{"formula": "cubic OsAl", "sg": "Pm-3m", "case": "Rh solute, rich limits from the elemental reference phases or the onset of spontaneous vacancy formation, neglecting secondary compound phases", "xc": "PBEsol on r2SCAN geometries", "remark": "the same calculation in r2SCAN missed its lab check", "activation energy for Os-vacancy-mediated diffusion at equilibrium under Os-rich conditions, referenced to the most stable site [eV]": 4.38, "Q (V_Os mechanism, equilibrium, Al-rich, from the most stable site) [eV]": 3.67}